{"formula": "Br4 O1 Rb1 V1", "sg": "No. 5", "case": "H(i) (q = 0), 28-atom simulation cell", "xc": "HSE06+D3(BJ)", "remark": "doubtful: differences from other cells or methods may come from unequal k-meshes, smearings or other settings", "largest spin moment on one atom [μB]": 0.855}
{"formula": "Cl6 Ge1 Rb1 V1(11-20)", "sg": "No. 149", "case": "t_film = 9.8 Å", "xc": "r²SCAN", "remark": "doubtful: the cell isn't fully relaxed", "largest spin moment on one atom [μB]": 1.819}
{"formula": "Ag2 As1 Na1 O4(100)", "sg": "No. 121", "case": "t_film = 12.3 Å", "xc": "r2SCAN+D3(BJ)-ATM", "ionization potential [eV]": 5.8}
{"formula": "NbCu2", "sg": "I4/mmm", "case": "(100) surface, 6.8 Å film", "xc": "r2SCAN+SOC", "density of states within about 0.2 eV of the Fermi level [states/eV per atom]": 0.791}